[PBEsol, with HSE06's band energies] ZnBe₂S₃ in No. 44, carriers: holes: full-matrix-element hole mobility along the axis where it is largest = 99 cm² V⁻¹ s⁻¹, weighted hole mobility μ(m*_DOS/m_e)^(3/2) = 74 cm² V⁻¹ s⁻¹, hole transport relaxation time τ_h = 29 fs, acoustic scattering fraction of the p-type resistivity ρ_ac/ρ (nearest 5%) = 10 %, m*_DOS,h (HSE06 bands) = 1.05 mₑ
[PBEsol, with HSE06's band energies] Rb₂PtSe₂ in No. 71, carriers: holes: full-matrix-element hole mobility along the axis where it is largest = 20 cm² V⁻¹ s⁻¹, weighted hole mobility μ(m*_DOS/m_e)^(3/2) = 86 cm² V⁻¹ s⁻¹, hole transport relaxation time τ_h = 7 fs, absolute value of the Seebeck coefficient S at p = 10¹⁸ cm⁻³ (p-type, same model) = 620 μV/K, m*_DOS,h (HSE06 bands) = 4.70 mₑ
[PBEsol, with HSE06's band energies] BN in F-43m, carriers: holes: full-matrix-element hole mobility along the axis where it is largest = 390 cm² V⁻¹ s⁻¹, weighted hole mobility μ(m*_DOS/m_e)^(3/2) = 930 cm² V⁻¹ s⁻¹, hole transport relaxation time τ_h = 170 fs, absolute value of the Seebeck coefficient S at p = 10¹⁸ cm⁻³ (p-type, same model) = 560 μV/K, acoustic scattering fraction of the p-type resistivity ρ_ac/ρ (nearest 5%) = 75 %, m*_DOS,h (HSE06 bands) = 1.79 mₑ
[PBEsol, with HSE06's band energies] zincblende BeS in No. 216, carriers: holes: full-matrix-element hole mobility along the axis where it is largest = 140 cm² V⁻¹ s⁻¹, weighted hole mobility μ(m*_DOS/m_e)^(3/2) = 230 cm² V⁻¹ s⁻¹, hole transport relaxation time τ_h = 63 fs, acoustic-phonon share of the hole resistivity (ρ_ac/ρ) = 25 %, m*_DOS,h (HSE06 bands) = 1.37 mₑ
[PBEsol, with HSE06's band energies] LiAlTe₂ in No. 122, carriers: holes: full-matrix-element hole mobility along the axis where it is largest = 140 cm² V⁻¹ s⁻¹, μ_p in the basal plane of a uniaxial (tetragonal, trigonal or hexagonal) crystal = 96 cm² V⁻¹ s⁻¹, hole mobility μ_h along the tetragonal, trigonal or hexagonal c axis = 140 cm² V⁻¹ s⁻¹, weighted hole mobility μ(m*_DOS/m_e)^(3/2) = 48 cm² V⁻¹ s⁻¹, hole transport relaxation time τ_h = 41 fs, absolute value of the Seebeck coefficient S at p = 10¹⁸ cm⁻³ (p-type, same model) = 370 μV/K
[PBEsol, with HSE06's band energies] Na₃HTe in No. 221, carriers: holes: full-matrix-element hole mobility along the axis where it is largest = 7 cm² V⁻¹ s⁻¹, weighted hole mobility μ(m*_DOS/m_e)^(3/2) = 40 cm² V⁻¹ s⁻¹, hole transport relaxation time τ_h = 5 fs, acoustic scattering fraction of the p-type resistivity ρ_ac/ρ (nearest 5%) = 0.0 %, m*_DOS,h (HSE06 bands) = 3.16 mₑ